## Na3OCl (Pm-3m), S on Cl's site, in the growth that favours it most
r2SCAN with HSE06 band edges results
remark: further charges may be stable
formation energy for E_F in the middle of the band gap: 0.54 eV

## Ti3CuO (Cmcm), (010) surface, ending in half a plane of O over Ti
r2SCAN meta-GGA results
half the trace of the surface stress tensor (tensile positive): 1.0 N/m

## 9M-barium iridate
r2SCAN meta-GGA results
N(E_F) including spin-orbit coupling: 0.29 per eV per atom

## diamond cubic Si (Fd-3m), Zn on Si's site next to Zn on Si's site
HSE06 hybrid DFT results
total magnetic moment in charge state +1: 1 μ_B
total magnetic moment in charge state -1: 1 μ_B
total magnetic moment in charge state -2: 0 μ_B

## PdPt₃Te₈ (#12)
r2SCAN+rVV10 results
energy cost of exfoliation per unit area (ΔE_exf): 29.9 meV/Å^2
E_exf: 142 meV per atom
monolayer ionization potential: 4.86 eV

## MnPt3O8 (R-3m), (0001) surface, ending in 4 O over MnPt3, from the bulk band edges
HSE06 hybrid DFT results
electron affinity: 5.7 eV

## Ba₂InGaO₅ (#74), Sn_In defect, at the defect's most favorable μ limit
r2SCAN with HSE06 band edges results
formation energy at the VBM for charge state +1: -1.92 eV
formation energy at the VBM for charge state 0: 0.97 eV
formation energy at the VBM for charge state -1: 4.58 eV

## BaZn₃Sn₄O₁₂ (#204), Hᵢ defect, at the defect's most favorable μ limit
r2SCAN with HSE06 band edges results
formation energy for E_F in the middle of the band gap: -0.42 eV